First-principles data

hydroxylated (101) face of α-cristobalite (SiO₂) bearing 4.9 Q³ silanols per nm², etch step (*O)SiF3 + PF5(g) → *OPF4 + SiF4(g) (PF5 breaking the last Si-O back bond; once the site has reacted with 2 HF), 1.63 nm² cell | r²SCAN+rVV10 | change in zero-point energy from the adsorbed reactant to the transition state: 0.03 eV | transition-state ZPVE relative to that of the separated reactants: 0.05 eV | zero-point contribution to the adsorption energy of the reactant: 0.02 eV | ZPE(separated products) − ZPE(separated reactants): 0.00 eV